Calculated properties

Crystal, Symmetry, Case, Theory, Remark, Result
CuGaSnS4, I-4, -, HSE06+D3, -, enthalpy of formation -0.59 eV per atom
Ca2Zn12Al5, R-3m, -, DFT (LDA), -, calculated density 5.62 g/cm3; ΔE vs. competing phases 28 meV atom⁻¹; density of states at the Fermi level 0.25 per eV per atom
Y6CrGe2S14, P1, -, "r²SCAN+rVV10, without spin-orbit coupling, averaged at 300 K, over all directions", -, mean hole effective mass mh* 10.43 m_e
Mg5CdS6, P31m, -, DFT (r2SCAN), -, calculated density 2.55 g/cm3; ΔE vs. competing phases 19 meV atom⁻¹; cohesive energy 3.79 eV per atom
SrCuGa, P213, -, r²SCAN+rVV10, -, shear modulus μ 18 GPa; tensile modulus 49 GPa
Cu2SiTeS2, Imm2, -, DFT (r2SCAN), -, cell volume per atom 20.1 Å3/atom
Cu3TiO6, C2/m, -, DFT (r2SCAN), -, theoretical smallest valence-to-conduction band separation at the same k-point 0.22 eV
CaCo2AsN, Cmcm, -, r²SCAN+rVV10, -, cell volume per atom 13.4 Å3/atom
LiAu7, Fm-3m, (111) face, RPBE, "on the LiAu3 side of (111), next to Au", RPBE energy barrier for dissociative chemisorption of H2(g) 1.08 eV; RPBE transition-state energy for H2 dissociation 1.08 eV; DFT-RPBE energy of side-by-side H2 dissociation products 0.42 eV
ScHfNb2C4, R-3m, -, DFT (r2SCAN), -, magnetic moment per atom 0.00 Bohr magnetons per atom
Ba7LuCu24O32, Fmmm, -, r²SCAN+U, the magnetic order is undecided, magnetic moment per atom 0.00 Bohr magnetons per atom
Zr5FeSb3, P63/mcm, -, DFT (r2SCAN), -, largest atom-resolved magnetic moment 2.42 μB; magnetization 0.00 T; magnitude of the spin polarization at the Fermi level 0.00 %; energy by which FM order is favored over the best competing order -10 meV per magnetic atom
TiNb2N4, Cmcm, -, DFT (r2SCAN), -, magnetic moment per atom 0.00 Bohr magnetons per atom
Gd3InO, Pm-3m, (100) face, RPBE, -, nitrogen adsorption energy calculated with the RPBE functional -2.55 eV
Pt31IrS32, Immm, -, DFT (r2SCAN), -, largest atom-resolved magnetic moment 0.47 μB; magnetization 0.00 T; energy by which FM order is favored over the best competing order -5 meV per magnetic atom
Zr15O29(TeO3), P1, -, PBE0, -, cell volume per atom 11.8 Å3/atom
TmRuSi, Pnma, "neutral Tm vacancy, Tm-rich", DFT (r2SCAN), -, formation energy E_f 3.70 eV
LaBi3Te6, R3m, -, DFT (r2SCAN), -, magnetic moment per atom 0.00 Bohr magnetons per atom
La2SnAs, Cmcm, (111) face, RPBE, -, hydrogen adsorption energy calculated with the RPBE functional -0.05 eV
TaO, Pm-3m, neutral O vacancy, DFT (r2SCAN), -, net moment change per monovacancy (ΔM_vac) 0.00 μB
Ru3Rh, P63/mmc, (10-11) surface, DFT (r2SCAN), -, surface energy per unit area 3.12 J m⁻²
Hf2AsTe2, R-3m, -, r²SCAN+rVV10, -, mean linear thermal expansion coefficient at 300 K within the full quasi-harmonic approximation (r2SCAN) 11.0 ppm/K; percentage of the positive CTE contribution offset by negative-Grüneisen modes at 300 K (r2SCAN) 0.00 %; lowest linear thermal expansion coefficient in any direction at 300 K (r2SCAN) 10.0 ppm/K; maximum coefficient of linear thermal expansion in any direction at 300 K (r2SCAN) 10.2 ppm/K
Ta3O8, Pmma, -, DFT (r2SCAN), -, enthalpy of formation -2.86 eV per atom
Mg2CdZnO4, I-42m, -, r²SCAN+rVV10, -, calculated density 4.75 g/cm3; ΔE vs. competing phases 118 meV atom⁻¹; cohesive energy 4.39 eV per atom
Bi2Ti4O11, C2/m, Cu on Bi's site, "r²SCAN, against HSE06's band edges", -, energy of the defect's acceptor level (E_VBM = 0) 0.43 eV; distance of the deepest charge transition level from the closer band edge 1.44 eV
CaCu, P21/m, (101) surface, the study of adsorption in HSE06+D4 (starting from r²SCAN's structures), -, H adsorption energy (HSE06+D4) -0.54 eV
Hg3TeSe2, Cc, (22-1) face, r²SCAN+rVV10, -, surface energy per unit area 0.32 J m⁻²
Mn3GaVSe8, R3m, (01-12) face, RPBE, -, carbon adsorption energy calculated with the RPBE functional 3.75 eV
Zn8MoP8Se7S16, Cm, start: HSE06, G0W0 from HSE06 with spin-orbit coupling, -, theoretical bandgap energy 1.44 eV
ZrNiIr, P63/mmc, "(10-10) face, without spin polarization", DFT (r2SCAN), -, electron work function 3.28 eV
NaH2AsO4·H2O, P21/m, -, r²SCAN+rVV10, -, enthalpy of formation -1.36 eV per atom
SrBi4Te7, P-3m1, -, HSE06+D3, -, magnetic moment per atom 0.00 Bohr magnetons per atom